Computed values

Q: What does rev-vdW-DF2 give for Mo6SbS8 (#148) (+4.5% biaxial strain in the (0001) plane)?
A: The DOS within ~0.4 eV of E_F is 0.509 states/eV per atom.